Task: estimate the PET-MAD-S 1.6 (machine-learned potential) result for IrAl3 (space group Cmcm, orthorhombic).
Answer: formation energy -0.69 eV atom⁻¹

Task: estimate the rVV10 result for a sheet of Sn3S5Se (space group P31m) (1 layer).
Answer: formation energy -0.37 eV atom⁻¹

Q: What does SCAN give for Mg3Be3NiO8 (space group C2/m, monoclinic)?
A: The formation energy is -2.37 eV atom⁻¹.

Q: What does HSE06 give for Hf2MoSi2 (space group P4/mbm, tetragonal)?
A: The formation energy is -0.84 eV atom⁻¹.

Task: estimate the optB88-vdW result for Sc3HfZr2Ir6 (space group Cmmm, orthorhombic) (remark: doubtful: it includes the strain energy of another functional's geometry).
Answer: formation energy -1.02 eV atom⁻¹

Q: What does PET-OMat-S (machine-learned potential) give for Cs2HgSnTe4 (space group I-42m, tetragonal)?
A: The formation energy is -0.60 eV atom⁻¹.

Task: estimate the LDA result for Mg2Sc2Co (space group I4/mmm, tetragonal) (remark: doubtful: it includes the strain energy of another functional's geometry).
Answer: formation energy -0.17 eV atom⁻¹

Q: What does PBEsol give for Mg4Rh8AlSi3 (space group Pm-3m, cubic)?
A: The formation energy is -0.81 eV atom⁻¹.